| crystal | symmetry | system | functional | result |
|---|---|---|---|---|
| ordered WSe1.5Te0.5 | - | ultrathin sheet, biaxial strain ε_∥ = +3.2% | DFT-PBE | energy relative to the unstrained cell 25.09 meV/atom; mean in-plane stress, positive in tension 3.700 N/m |
| SnSi3C4 | P-43m | +1% uniaxial strain along [111] | PET-MAD-S 1.6 (machine-learned potential) | energy relative to the unstrained cell 1.594 meV/atom; uniaxial stress, positive in tension 4.398 GPa |